Computed values

Compound; System; Method; Remark; Result
SiH3Cl(ads) → SiH3(ads) + Cl(ads) on Si-terminated IrSi(011) (axes b < a < c); -; optB88-vdW//rev-vdW-DF2; "the same calculation in rev-vdW-DF2 missed its lab check; no saddle, as the path falls straight to the products; further bonds break past the saddle; the top lies below the separated reactants or products"; "activation energy along the proposed path, from the adsorbed reactant -0.01 eV; E_max of the proposed path vs. gas-phase reactant -0.43 eV"
splitting of surface-bound MoO(acac) into MoO* and acac* at Mo(321); acac: acetylacetonate; r2SCAN+rVV10//rev-vdW-DF2; "the same calculation in rev-vdW-DF2 missed its lab check; the barrier may be far too high, as the path may not begin at the reactant's lowest pose; no saddle, as the path falls straight to the products"; activation energy along the proposed path, from the adsorbed reactant 1.52 eV
elementary step SiBr2CH3* + * → SiBrCH3* + Br* on tetragonal WSi2(112) with Si termination; -; optB88-vdW//rev-vdW-DF2; "the same calculation in rev-vdW-DF2 missed its lab check; no saddle, as the path falls straight to the products"; activation energy along the proposed path, from the adsorbed reactant 0.47 eV
cleavage of iodine from surface-bound SiH2I, with SiH2 and I both staying adsorbed, on NiSi2(111) terminated by silicon; -; RPBE//rev-vdW-DF2; no saddle, as the path falls straight to the products; activation energy along the proposed path, from the adsorbed reactant 0.58 eV
RhCl(CO)2* dissociation to Rh(CO)2* + Cl* on Cl/Rh(111) with an initial coverage of 6.0 Cl atoms/nm²; 1.01 nm² cell; RPBE//rev-vdW-DF2; "an adsorbed state may be short-lived; no saddle, and the path may rise further"; activation energy along the proposed path, from the adsorbed reactant 2.06 eV
cleavage of iodine from surface-bound SiHI2, with SiHI and I both staying adsorbed, on TaSi2(10-12) terminated by silicon; -; optB88-vdW//rev-vdW-DF2; "the same calculation in rev-vdW-DF2 missed its lab check; no saddle, as the path falls straight to the products"; activation energy along the proposed path, from the adsorbed reactant 0.15 eV
reaction NO* → N* + O* on Si-terminated ZrSi2(021) (axes c < a < b); -; RPBE//rev-vdW-DF2; "the surface itself rearranges; no saddle was found on the path"; activation energy along the proposed path, from the adsorbed reactant 0.23 eV
the reaction SiClI2* → SiClI* + I* on Ni-terminated δ-Ni2Si(100) (axes b < a < c); -; RPBE//rev-vdW-DF2; "a bond is so stretched that an adsorbate may be little more than its pieces; the path may not begin at the reactant's pose; no saddle was found on the path; the top lies below the separated reactants or products"; activation energy along the proposed path, from the adsorbed reactant -0.02 eV
reaction Al(CH3CH(CH2)CH3)2(Cp)* → Al(CH3CH(CH2)CH3)2* + (Cp)* on Al-terminated RuAl(100); -; optB88-vdW//rev-vdW-DF2; "the same calculation in rev-vdW-DF2 missed its lab check; no saddle, and the path may rise further"; "activation energy along the proposed path, from the adsorbed reactant 0.08 eV; E_max of the proposed path vs. gas-phase reactant -1.85 eV"
surface decomposition of SiH2Br2* to SiHBr2* + H* on the Si termination of TiSi2(111) in the C54 phase; -; RPBE//rev-vdW-DF2; "no saddle, as the path falls straight to the products; the reactant is unbound in this method, so this means little; the top lies below the separated reactants or products"; activation energy along the proposed path, from the adsorbed reactant -0.12 eV
reaction AlH(acac)* → Al(acac)* + H* on Ir(111); acac: acetylacetonate; RPBE//rev-vdW-DF2; "a stray imaginary mode, so a lower structure may lie near; no saddle was found on the path"; activation energy along the proposed path, from the adsorbed reactant 0.14 eV
AlCl3(a) → AlCl2(a) + Cl(a) on the Ru(0001) facet; -; r2SCAN+rVV10//rev-vdW-DF2; "the same calculation in rev-vdW-DF2 missed its lab check; it probably has a faster way to split; no saddle, as the path falls straight to the products; the top lies below the separated reactants or products"; "activation energy along the proposed path, from the adsorbed reactant -0.05 eV; E_max of the proposed path vs. gas-phase reactant -2.73 eV"
the reaction MoO(HCl)(NH)Cl3* → MoO(NH)Cl3* + HCl* on Mo/N-terminated β-Mo2N(001); -; optB88-vdW//rev-vdW-DF2; "the same calculation in rev-vdW-DF2 missed its lab check; no saddle, as the path falls straight to the products; the top lies below the separated reactants or products"; activation energy along the proposed path, from the adsorbed reactant -0.02 eV
the reaction cyclo[CH(SiH2)CHCHCHCH]* → (Cp)* + SiH2* on Si-terminated tetragonal MoSi2(112); -; r2SCAN+rVV10//rev-vdW-DF2; "the same calculation in rev-vdW-DF2 missed its lab check; the surface itself rearranges; no saddle, as the path falls straight to the products"; activation energy along the proposed path, from the adsorbed reactant 1.03 eV
bond-breaking step that turns adsorbed Al(CH3)Cl into adsorbed Al(CH3) plus chlorine adatom on Al/Ni-terminated NiAl(110); -; optB88-vdW//rev-vdW-DF2; "the same calculation in rev-vdW-DF2 missed its lab check; no saddle was found on the path; the top lies below the separated reactants or products"; activation energy along the proposed path, from the adsorbed reactant 0.44 eV
Ta(N(CH3)2)* → Ta* + N(CH3)2* on the Al-terminated Al3Ta(110) surface; -; RPBE//rev-vdW-DF2; no saddle was found on the path; activation energy along the proposed path, from the adsorbed reactant 1.01 eV